an adatom of Ti on free-standing monolayer 1T-PtS2 by r2SCAN+rVV10 (remark: the same atoms are lower as another defect; not checked against measurements) → binding energy of the free neutral atom to the sheet (positive if bound) 4.99 eV
α-cristobalite SiO2(101) with 4.9 single silanols per nm², reaction O-Si(nPr)(OMe)2* + H → O-Si(nPr)(OMe)* + MeOH (ligand's removal by a hydrogen atom; following O-H* + Si(nPr)(OMe)3 → O-Si(nPr)(OMe)2* + MeOH; the grafted Si is bonded to one O of the surface), 1.63 nm² cell by r2SCAN+rVV10 (remark: not checked against measurements) → activation barrier (from the adsorbed state) 1.22 eV, transition-state energy (relative to the separated reactants) 1.16 eV, reverse barrier (from the adsorbed products) 0.74 eV, overall barrier (largest rise from any state to a later one, desorption included) 1.22 eV
amorphous InGaZnO4 (cooled at 3 K/ps), O atom (bonded to 1 In, 1 Ga and 1 Zn; 3.46 Å from the defect) at interstitial H (charge -1; as H on metal; nearest metals Zn at 1.6 Å, Zn at 1.7 Å, Ga at 2.7 Å, In at 2.9 Å and In at 3.3 Å) by HSE06 on r2SCAN geometries (remark: such values missed their lab check; a learned potential made the glass; usually not the lowest form at this charge) → quadrupole coupling C_Q of ¹⁷O 5.67 MHz
peroxide O-O dimer (self-trapped holes, defect charge +2) in amorphous In-Zn-O (2:1 In:Zn), on atoms within a few Å of an O site at the top of the valence band, originally bonded to Zn at 1.89 Å, Zn at 1.90 Å, Zn at 1.94 Å, Zn at 2.02 Å, Fermi level at the conduction band minimum, against the perfect film by HISS (remark: a learned potential made the glass; not checked against measurements, and a related check on crystals missed; one site in one model) → formation energy (charge +2) 3.21 eV
bare Mo(110), MoCl5 adsorbed on a full inhibitor layer of 2,2,6,6-tetramethyl-3,5-heptanedione (enol) (bound by Hthd → C11H19O2* + ½ H2; 1.3 per nm²), less one molecule per cell,, 1.54 nm² cell, gas at 10 Pa by transition-state theory on optB88-vdW//r2SCAN+rVV10 (remark: not checked against measurements; its electronic state is in doubt; with estimated vibrations) → log10 of the equilibrium fractional coverage by the intact molecule, ignoring reactions (400 °C) 0.0
BN (#216), arsenic on a nitrogen site at a coherent twin boundary (CTB) on (111), rotation twin, q = 0 by HSE06 on r2SCAN geometries (remark: not checked against measurements) → segregation energy (on the site nearest the fault plane, negative if bound) -0.167 eV
wz-AlN with a cation-site In concentration of 8.33%, 0 GPa, Al₄₄In₄N₄₈ quasirandom supercell, single configuration by GGA-PBEsol → static permittivity perpendicular to c (at fixed strain) 8.59, static permittivity along c (at fixed strain) 10.12
hcp Ru(11-20) with one surface Ru vacancy per cell, surface cell area 80 Å² by LAK + Boltzmann transport (remark: the same calculation in r2SCAN missed its lab check) → diffuseness 1 - p of electron scattering (share of drift momentum lost, 0 if specular) 0.823, added resistivity times thickness per surface of a thick film (averaged over current directions) 6.32 μΩ cm nm, added resistivity times thickness per surface of a thick film (current along [0001]) 3.57 μΩ cm nm, added resistivity times thickness per surface of a thick film (current along [1-100]) 9.07 μΩ cm nm, diffuse-scattering cross-section per defect 14.2 Å², rise in resistivity times thickness over the clean surface's, scaled to one defect per nm² 1.09 μΩ cm nm
amorphous HfO₂ layer between (001)-oriented TiN electrodes with an additional 5.2 oxygen atoms per square nanometre, N atom (bonded to 5 Ti at 2.07 to 2.18 Å; 2.7 Å from the defect's centre; in the electrode's outer plane) at Ti on Hf's site (2.6 Å into the amorphous HfO2 from the electrode's outer plane) in a stack by PBEsol ΔSCF on r2SCAN geometries (remark: atoms' shifts narrowly missed their lab check; one small model of the interface; the stack has a lower, rebuilt form) → core-level N 1s binding energy (from the Fermi level, calibrated to one measured line) 396.75 eV, core-level N 1s binding-energy shift (relative to the mean line inside the electrode without the defect) -0.75 eV, initial-state part of the N 1s shift (relative to the mean line inside the electrode without the defect) -0.59 eV, final-state (screening) part of the N 1s shift (relative to the mean line inside the electrode without the defect) -0.16 eV
gas-phase dissociative ionization e⁻ + Ir(Me-amd)(CO)2 → Ir(CO)2⁺ + Me-amd + 2 e⁻, Me-amd: N,N'-dimethylacetamidinato by ωB97M-V//ωB97X-D3(BJ) (remark: not checked against measurements; a ground state's spin is unsure) → thermochemical threshold energy at 0 K 12.66 eV
rutile TiO2 with 1 Zr for Ti in 8 formula units, (110) film clamped to the lattice of IrO2, space group P1 by r2SCAN+rVV10 (remark: not checked against measurements; for one orientation of the dopants) → mean bond length of Ti 1.953 Å, shortest bond of Ti 1.855 Å, effective coordination number of Ti 5.6, largest displacement of Ti from its ideal site 0.21 Å, mean bond length of Zr 2.068 Å, shortest bond of Zr 2.006 Å
atomic nitrogen on chlorine-terminated germanium (100) (2×1) with one chlorine per dimer atom, θ = 0.78 nm⁻² by r2SCAN+rVV10 (remark: distant slab atoms move, so it may depend on the cell's size; a bond of the surface opens) → shortest bond from adsorbate N to surface Ge 1.89 Å
lanthanum and gallium co-doped monoclinic ZrO₂ (P21/c) on 3.12% and 3.12% of cation sites respectively, with 1.56% of O sites vacant for charge compensation, 0 GPa, Zr₃₀LaGaO₆₃ quasirandom supercell, single configuration by GGA-PBEsol (remark: not checked against measurements) → energy relative to the polar Pca21 phase -34.2 meV per formula unit
the gas-phase dissociative ionization e⁻ + GeMe3Et → GeMe2Et + CH3⁺ + 2 e⁻ by ωB97M-V//ωB97X-D3(BJ) (remark: not checked against measurements) → thermochemical threshold energy at 0 K 13.18 eV
OH/H-terminated GaAs(110) (one OH on each top-layer Ga, one H on each top-layer As), Hf atom (in C6H18HfN3; bonded to 3 N, and to O of the surface) of the adsorbed product of the step O-H* + Hf(NMe2)4 → O-Hf(NMe2)3* + HNMe2, θ = 0.74 nm⁻² by r2SCAN ΔSCF on r2SCAN+rVV10 geometries (remark: not checked against measurements; the surface is metastable, as it has a lower form; the product may have lower forms; less sure for a transition metal in a compound) → core-level Hf 4f7/2 binding-energy shift (relative to Hf bonded to 4 N in gaseous Hf(NMe2)4) -0.32 eV, initial-state part of the Hf 4f7/2 shift (relative to Hf bonded to 4 N in gaseous Hf(NMe2)4) 0.64 eV, final-state (screening) part of the Hf 4f7/2 shift (relative to Hf bonded to 4 N in gaseous Hf(NMe2)4) -0.96 eV
wurtzite GaN alloyed with Be and Hf at 25% and 25% of the cation sites, respectively, 0 GPa, Ga₂₄Be₁₂Hf₁₂N₄₈ quasirandom supercell, single configuration by HSE (remark: this method missed its lab check) → theoretical band gap (counting any defect levels) 3.3 eV